Sc2InN3 (P-3m1)
functional: DFT-r2SCAN
unit-cell edge length a: 3.240 Å
c-axis lattice parameter: 7.838 Å
theoretical density: 5.752 g/cm^3
average distance from each atom to its closest neighbor: 2.266 Å
shortest Sc–neighbor distance in the first coordination shell: 2.250 Å
maximum first-shell bond length around scandium: 2.277 Å

ZnNiLa (P4/nmm)
functional: DFT-PBEsol
minimum optical phonon frequency ω_min at the Γ point (imaginary modes negative): 78.18 1/cm
basal-plane resistivity due to electron-phonon scattering at room temperature: 25.16 μΩ cm
ρ_ph(300 K) along c: 83.84 μΩ cm
λ: 0.619
electronic mean free path at room temperature: 3.728 nm